Computed values

Crystal  Symmetry  System  expt.  Theory  Result
monoclinic hafnium oxide  -  -  band gap 5.7 eV (monoclinic)  HSE06@PBE  computed band-gap energy 5.78 eV
Li2NaF3  Immm, no. 71  3 GPa  -  HSE06@PBE  computed lowest direct bandgap 10.12 eV
w-BN  P63mc  +0.75% biaxial strain in the (0001) plane  -  PBE  strain component in the direction normal to (0001) -0.080 %
ordered In0.5Ga0.5S  P-6m2, no. 187  lattice fixed to that of InGaSe2  -  HSE06@PBE  computed lowest direct bandgap 1.196 eV